First-principles data

1. GeSb4S7 [P-3m1]: hybrid DFT (HSE06) calculated largest Eg near the Fermi energy 0.689 eV, calculated occupied-unoccupied gap 0.689 eV
2. ZrTiAg [I4mm], (100) surface, 9.3 Å film: hybrid DFT (HSE06) calculated band gap Eg 0.00 eV
3. TlOsO3 [R-3]: PBEsol+SOC (remark: doubtful: the gap is so narrow that the bands may be crossed or inverted) calculated band gap Eg 0.04 eV
4. In2SnMoO8 [Cmmm], (010) surface, 10.4 Å film: DFT (r2SCAN) calculated minimum direct band gap 1.358 eV
5. Fe4ZrHf2Ge4 [C2/m], neutral Zr antisite on the Hf site, 33-atom host supercell: rVV10 electronic DOS in a window of about ±0.4 eV centered on the Fermi energy 0.824 states/eV per atom, spin polarization around the Fermi energy -29.50 %, net spin magnetic moment per cell 16.6 μB, largest local magnetic moment (spin contribution) 1.897 μB
6. TiMoAl4, (001) film, about 12 Å thick ({001} on the underlying tetragonal axes): rev-vdW-DF2 electronic DOS in a window of about ±0.2 eV centered on the Fermi energy 0.625 states/eV per atom, largest local magnetic moment (spin contribution) 0.000 μB
7. Ga2PSb [Cm], (010) surface, film 8.2 angstroms in thickness: hybrid DFT (HSE06) surface energy γ 0.57 J m⁻²
8. Ag3Cu5Pd [Imm2]: EAM (force field) volume 14.3 Å³/atom
9. Nb3Ti [Fm-3m]: DFT (r2SCAN) electronic DOS in a window of about ±0.4 eV centered on the Fermi energy 1.594 states/eV per atom
10. Ni3Pd3Fe2Mn [R32]: AM05 electronic DOS in a window of about ±0.4 eV centered on the Fermi energy 0.857 states/eV per atom, spin polarization around the Fermi energy -40.64 %, largest local magnetic moment (spin contribution) 3.557 μB
11. AuUSb2 [P4/nmm]: PBEsol+SOC electronic DOS in a window of about ±0.4 eV centered on the Fermi energy 1.489 states/eV per atom, largest local magnetic moment (spin contribution) 1.645 μB, max. abs. orbital moment on a single atom 2.290 μB
12. L10 PtCo, Ni dopant on a Pt site, on 1 of 16 sublattice sites: DFT (r2SCAN) electronic DOS in a window of about ±0.4 eV centered on the Fermi energy 0.839 states/eV per atom, spin polarization around the Fermi energy -64.25 %, net spin magnetic moment per cell 38.73 μB, largest local magnetic moment (spin contribution) 2.105 μB